Simulation summary

Calculations on the interface between a-Er$_{0.6}$La$_{0.4}$O$_{1.5}$ and GaN with DFT (r2SCAN) (remark: a learned potential made the glass) yield an insulator mass density ρ of 7.516 g cm⁻³ and an electronic dielectric constant of the gate insulator of 3.934.
With r2SCAN+rVV10, we obtain for R-3m NaN3(01-12) on I4/mmm SrO2(001) a work of separation per unit area of 0.49 J/m^2, a shortest nearest-neighbour distance across the interface of 2.35 angstrom and an interfacial dipole energy of -0.06 eV.